DFT results

Calculations on a manganese atom occupying a tantalum lattice site (Mn_Ta) in Zn₂PtTa in P4mm, no. 99 (1/8 substitution) with BEEF-vdW (remark: doubtful: it includes the strain energy of another functional's geometry) yield a substitution energy of 0.38 eV.
With r2SCAN+rVV10, we obtain for a sulfur atom occupying an oxygen lattice site (S_O) (4-fold site) in BiMg₂PO₆ in Cmcm, no. 63 (1/24 substitution) a substitution energy of 3.79 eV.